Q: What does B3LYP give for Cu4In4Se5S3 (Imm2) (remark: doubtful: it includes the strain energy of another functional's geometry)?
A: The energy of mixing from CuInS2 and CuInSe2 in the P-4m2 structure is 7.037 meV/atom.